r2SCAN predicts that an O atom (neighbours Ga at 1.99 Å (which has 5 O), In at 2.06 Å (4 O), In at 2.07 Å (5 O); 3.16 Å from the defect) at an O vacancy (charge 0; the missing O was bonded to 2 In, 1 Ga and 1 Zn; nearest metals Zn at 1.8 Å, In at 1.9 Å, In at 2.7 Å, Ga at 3.3 Å and Ga at 3.5 Å) in amorphous InGaZnO4 (cooled at 270 K/ps) (remark: such values missed their lab check; a learned potential made the glass; includes a lasting rearrangement of the glass) has a C_Q (e²qQ/h) of ¹⁷O of 5.54 MHz and a quadrupolar asymmetry of 0.35.